formula  symmetry  functional  result
Ca(SH)Cl  C2/m  HSE06  calculated layer band gap 5.42 eV
C2H7MnO8P  P2_1/c  r²SCAN+U+rVV10  calculated layer band gap 4.41 eV; calculated layer least direct gap 4.48 eV